Simulation summary

Crystal  Symmetry  System  Theory  Result
NbSe4Sn  P3m1, trigonal  -  r2SCAN+rVV10  E_form -0.67 eV per atom
BiNa11O16Sn4  P2, monoclinic  start: HSE06  derived from G0W0 from HSE06  G₀W₀ quasiparticle gap opening relative to HSE06 1.40 eV
chalcopyrite GeSb2Zn  -  -  r2SCAN+D4  volumetric mass density 5.63 g/cm³; E_compound − E_competing phases 16 meV atom⁻¹
Mn5Co2Al  Pmn21  -  DFT (r2SCAN)  modulus of rigidity 75 GPa; elastic modulus (E) 183 GPa